Calculated properties

orthorhombic ZnGa$_{2}$O$_{4}$ (zinc gallate) [Imma] / r2SCAN+U / share of the heat-carrying phonons' scattering that is by four-phonon collisions at 300 K by the Boltzmann equation in r2SCAN+U 6.4 %
orthorhombic B2 C2 Mg1 [Pnnm] / r2SCAN+rVV10 / density 2.54 g/cm³ / energy above competing phases -113 meV/atom / cohesive energy 6.19 eV/atom